Calculated properties

gas-phase protolysis ScCp2Cl + CH3CH2OH → Sc(CH3CH2O)Cp2 + HCl by ωB97X-D3(BJ) -> distance between the Sc and Cl atoms of the reacting bond in the first reactant 2.37 angstrom, Mayer bond order in reactant 1 of the Sc–Cl bond involved in the reaction 1.00, q(Sc) (Hirshfeld, reactant 1) 0.44 e, H–O interatomic distance for the bond undergoing reaction in the second reactant 0.96 angstrom, BO_Mayer(H–O) of the reacting bond in reactant 2 0.98
the reactant complex of the gas-phase protolysis ScCl3 + HBr → ScBrCl2 + HCl, singlet by ωB97X-D3(BJ) -> Sc–Cl distance (bond broken in the reaction) 2.30 angstrom, Mayer bond order (MBO) of the Sc–Cl bond cleaved during the reaction 1.01, H–Br distance (bond broken in the reaction) 1.43 angstrom, Mayer bond order (MBO) of the H–Br bond cleaved during the reaction 0.94, Sc–Br distance (bond formed in the reaction) 2.77 angstrom, Sc–Br Mayer BO (bond made in the reaction) 0.37